compound	symmetry	system	method	remark	isotropic hyperfine constant a of yttrium-89 [MHz]	anisotropic ⁸⁹Y hyperfine parameter b (A∥ = a + 2b) [MHz]
cubic Y2O3	Ia-3	N on O's site next to a vacancy of O, charge 0, spin 1/2, about C1 symmetry, nucleus: Y with 5 O at 2.18 to 2.27 Å, 4.21 Å from the atom with the most spin	r2SCAN on HSE06 geometries	hardly checked against measurements for such a metal; the orbital term is left out, and may be large; the isotropic part lacks core polarization	-57.7	-6.68